Crystal	Space group	Theory	Result
Ni15AlSb4	P4/mmm	r²SCAN	Sb 5p electron count per atom (filled states) 3.5; occupied Sb 5p band centre relative to EF -5.56 eV
La2InBi5	Cmmm	r2SCAN+rVV10	La 5d electron count per atom (filled states) 2.1; La 4f electron count per atom (filled states) 0.2; occupied La 4f band centre relative to EF -1.11 eV; In 5s electron count per atom (filled states) 1.4; occupied In 5s band centre relative to EF -5.03 eV; In 5p electron count per atom (filled states) 1.8
Na(N2H4)2(BH4)	Cc	r²SCAN	B 2p electron count per atom (filled states) 2.8; band center ε_2p − E_VBM of occupied B states -1.33 eV; N 2p electron count per atom (filled states) 3.9; band center ε_2p − E_VBM of occupied N states -3.84 eV; H 1s electron count per atom (filled states) 0.6; band center ε_1s − E_VBM of occupied H states -4.00 eV
Cr3GaMg2S8	R-3m	r²SCAN	Ga 4s electron count per atom (filled states) 1.0; band center ε_4s − E_VBM of occupied Ga states -6.94 eV; Ga 4p electron count per atom (filled states) 1.7; Cr 3d electron count per atom (filled states) 4.6; band center ε_3d − E_VBM of occupied Cr states -1.68 eV; S 3p electron count per atom (filled states) 4.9
Ag3Ca2Sn5	Cmc2_1	r²SCAN	Ag 4d electron count per atom (filled states) 9.8; occupied Ag 4d band centre relative to EF -5.49 eV; Sn 5s electron count per atom (filled states) 1.7; occupied Sn 5s band centre relative to EF -7.25 eV; Sn 5p electron count per atom (filled states) 3.0; occupied Sn 5p band centre relative to EF -2.91 eV
AsBa2Sb2Sc2	I4/mmm	r2SCAN+rVV10	Ba 5p electron count per atom (filled states) 6.0; occupied Ba 5p band centre relative to EF -14.69 eV; Sc 3d electron count per atom (filled states) 1.8; occupied Sc 3d band centre relative to EF -2.76 eV; Sb 5s electron count per atom (filled states) 1.7; occupied Sb 5s band centre relative to EF -9.50 eV
Cl3CuH4N	P-4m2	r2SCAN+U	Cl 3p electron count per atom (filled states) 5.6; occupied Cl 3p band centre relative to EF -2.19 eV
Ni2SrZn2	Fddd	r²SCAN	Ni 3d electron count per atom (filled states) 9.1; occupied Ni 3d band centre relative to EF -1.59 eV; Zn 3d electron count per atom (filled states) 10; occupied Zn 3d band centre relative to EF -7.22 eV